At the r²SCAN level, tetragonal FePt6Ni (P4/mmm) (+4.5% biaxial strain in the (001) plane, other dimensions held) shows a density of states N(E) averaged over approximately EF ± 0.4 eV of 1.059 states/eV per atom, a spin polarization P close to the Fermi level of -21.41 % and a largest on-site spin moment of 3.585 Bohr magnetons.
At the HSE12 level, Rh5PtNi4 (P3m1) (-1.2% uniaxial strain along [0001]) (remark: doubtful: the cells may be in different spin or electronic states, so their differences needn't come from the stated change) shows a magnetic moment of 1.04 μB/atom.
According to OFR2, tetragonal TiFeCoSi (P4_2/mmc) has a density of states N(E) averaged over approximately EF ± 0.4 eV of 0.709 states/eV per atom.
According to r²SCAN, orthorhombic phosphoryl bromide (Aem2) (remark: doubtful) has a hole effective mass (harmonic mean over directions) of 2.140 m_0.
At the HSE level, triclinic Pd2Si5GeP4 (P1) (-4.5% uniaxial strain along [010]) shows a computed band-gap energy of 0.54 eV.
At the GGA-PBEsol level, rhombohedral Zn2STe (R3m) shows a computed band-gap energy of 0.25 eV. As measured, ZnS0.5Te0.5 (alloy) has a band gap of 2.36 eV.
At the r²SCAN level, triclinic Rb2GeBr3Cl2I (P1) shows a reflectance (589 nm) of 11.78 %, a RI at 589 nm of 1.978, an extinction coefficient k at 589 nm of 0.317, a RI at 193 nm of 2.026 and an extinction coefficient k at 193 nm of 0.703.
According to LDA, trigonal Hf3ZrP4 (P3m1) has a computed band-gap energy of 0.00 eV.